Relaxed structures from a DFT study of the reaction O-H* + TiCl4 → O-TiCl3* + HCl (first ligand exchange) on hydroxylated α-Al2O3(1-102), with 4.1 terminal OH and 4.1 bridging OH per nm²

They can include metastable forms, forms that only their symmetry keeps from distorting, and reference structures, such as a clean host or a free molecule. Many lattices were held, and may come from another functional. Learned potentials proposed many of the starting structures, and made any amorphous part.

A slab (60 Al, 3 Cl, 19 H, 100 O and 1 Ti atoms), relaxed in r2SCAN+rVV10 with the first 65 atoms held:
183
Lattice="10.7983 0 0 0.6738 11.2722 0 0 0 30" pbc="T T F"
H 9.309 0.597 6
H 5.128 2.852 6.002
H 0.938 5.106 6
H 7.551 7.364 6.001
H 3.372 9.616 6.002
O 9.184 0.006 6.743
O 5 2.26 6.744
O 0.815 4.515 6.743
O 7.428 6.771 6.744
O 3.245 9.024 6.744
H 6.199 1.309 7.363
H 2.016 3.564 7.362
H 8.631 5.818 7.363
H 4.444 8.073 7.362
H 11.059 10.328 7.363
O 6.59 0.655 8.027
O 2.406 2.909 8.026
O 9.019 5.164 8.027
O 4.834 7.418 8.027
O 0.65 9.673 8.026
O 1.939 0.255 8.116
O 8.552 2.51 8.116
O 4.368 4.764 8.116
O 10.981 7.018 8.116
O 6.796 9.273 8.116
Al 8.48 0.653 8.254
Al 4.296 2.907 8.255
Al 10.91 5.162 8.255
Al 6.725 7.416 8.255
Al 2.541 9.671 8.255
Al 1.013 1.689 8.575
Al 7.627 3.944 8.575
Al 3.443 6.198 8.575
Al 10.056 8.452 8.575
Al 5.872 10.707 8.576
O 10.252 0.896 9.113
O 4.387 1.123 9.067
O 6.068 3.15 9.114
O 0.202 3.378 9.067
O 1.883 5.405 9.114
O 6.816 5.633 9.067
O 8.497 7.659 9.114
O 2.631 7.887 9.067
O 4.312 9.914 9.114
O 9.245 10.141 9.067
Al 2.867 0.288 9.807
Al 9.481 2.543 9.807
Al 5.297 4.797 9.807
Al 1.112 7.052 9.807
Al 7.726 9.306 9.807
Al 6.195 1.466 9.877
Al 2.01 3.721 9.877
Al 8.624 5.976 9.878
Al 4.439 8.23 9.877
Al 11.053 10.484 9.877
O 7.992 1.322 10.22
O 1.82 1.793 10.235
O 3.807 3.576 10.22
O 8.433 4.047 10.235
O 10.421 5.831 10.22
O 4.249 6.301 10.235
O 6.236 8.085 10.22
O 10.862 8.556 10.235
O 2.051 10.34 10.22
O 6.678 10.811 10.236
O 10.093 2.148 11.542
O 5.916 4.408 11.532
O 1.722 6.668 11.537
O 8.337 8.919 11.537
O 4.152 11.173 11.537
O 5.494 1.72 11.555
O 1.306 3.977 11.556
O 7.925 6.232 11.558
O 3.735 8.486 11.555
O 10.352 10.738 11.56
Al 8.592 0.927 11.906
Al 1.1 2.061 11.932
Al 4.406 3.178 11.899
Al 7.728 4.309 11.932
Al 11.012 5.432 11.901
Al 3.533 6.568 11.927
Al 6.837 7.691 11.901
Al 10.142 8.827 11.922
Al 2.646 9.944 11.901
Al 5.966 11.081 11.928
O 7.099 0.093 12.629
O 1.227 0.344 12.619
O 2.91 2.348 12.623
O 7.853 2.597 12.618
O 9.528 4.597 12.632
O 3.66 4.857 12.6
O 5.342 6.859 12.623
O 10.273 7.118 12.613
O 1.152 9.12 12.646
O 6.091 9.369 12.612
Al 3.041 0.639 13.305
Al 6.358 1.769 13.34
Al 9.649 2.886 13.341
Al 2.17 4.027 13.327
Al 5.477 5.142 13.295
Al 8.776 6.279 13.337
Al 1.277 7.398 13.308
Al 4.6 8.533 13.326
Al 7.881 9.658 13.321
Al 11.214 10.788 13.348
O 4.853 0.532 13.695
O 9.457 0.963 13.704
O 0.664 2.803 13.7
O 5.264 3.226 13.664
O 7.285 5.041 13.692
O 1.075 5.489 13.674
O 3.087 7.307 13.692
O 7.698 7.744 13.684
O 9.699 9.569 13.691
O 3.504 9.988 13.67
O 2.308 0.898 14.987
O 6.962 1.376 15.015
O 8.961 3.137 15.049
O 2.761 3.635 15.005
O 4.757 5.409 14.976
O 9.386 5.886 15.007
O 0.553 7.692 15.017
O 5.185 8.145 15.007
O 7.225 9.907 15.037
O 1.001 10.349 15.091
Al 4.559 3.492 15.343
Al 0.36 5.698 15.349
Al 5.481 0.12 15.421
Al 8.749 1.25 15.402
Al 1.274 2.43 15.432
Al 7.904 4.63 15.426
Al 3.73 6.904 15.402
Al 6.993 8.02 15.376
Al 10.238 9.152 15.377
Al 2.853 10.238 15.357
O 4.678 1.808 16.078
O 6.362 3.822 16.136
O 0.51 4.056 16.145
O 2.194 6.064 16.112
O 7.111 6.316 16.086
O 2.916 8.553 16.123
O 4.613 10.573 16.133
O 10.565 1.573 16.161
O 8.828 8.319 16.209
O 9.594 10.797 16.177
Al 3.146 1.012 16.633
Al 5.572 5.51 16.64
Al 1.422 7.666 16.622
Al 9.768 3.267 16.843
Al 6.428 2.044 16.932
Al 7.99 10.026 16.858
Al 11.407 11.135 16.853
Al 2.296 4.294 16.976
Al 8.863 6.521 16.97
Al 4.698 8.785 16.977
O 6.311 0.206 17.075
O 2.215 2.438 17.106
O 8.761 4.703 17.076
O 4.617 6.933 17.093
O 4.179 4.289 17.179
O 10.795 6.547 17.219
O 6.566 8.758 17.195
O 2.444 11.039 17.168
O 8.309 1.944 17.27
O 11.297 9.148 17.255
H 4.58 3.639 17.854
H 0.438 5.894 17.878
H 6.942 8.109 17.875
H 2.831 10.409 17.874
H 10.674 9.003 17.99
O 5.753 2.705 18.453
O 1.689 5.077 18.461
O 8.142 7.118 18.479
O 3.97 9.464 18.457
O 10.295 0.262 18.559
Ti 8.877 1.124 18.924
Cl 10.229 3.128 19.121
Cl 8.594 10.07 19.068
H 1.495 4.527 19.223
H 8.072 6.54 19.241
H 5.675 2.192 19.26
H 3.989 9.02 19.305
Cl 8.107 1.442 21.009
